Pd$_{4}$NiAu (P4/mmm, tetragonal) was studied in MACE-MPA-0 (machine-learned potential) (remark: without LO-TO splitting), where its maximum zone-center phonon frequency (no LO-TO splitting) equals 217 cm^-1.
Within DFT-PBEsol, MgAgInTe$_{3}$ (Cm, monoclinic) (remark: without LO-TO splitting) is found to have a maximum zone-center phonon frequency (no LO-TO splitting) of 254 cm^-1.
Within DFT-PBEsol, RuCuNiAl$_{3}$ (P3m1, trigonal) (remark: without LO-TO splitting) is found to have a maximum zone-center phonon frequency (no LO-TO splitting) of 348 cm^-1.
Ag2ZnSiS2Se2 (Fmm2) (on the lattice of Ag2CdSiS2Se2) was studied in PET-OMAD-S (machine-learned potential) (remark: without LO-TO splitting), where its maximum zone-center phonon frequency (no LO-TO splitting) equals 428 cm^-1.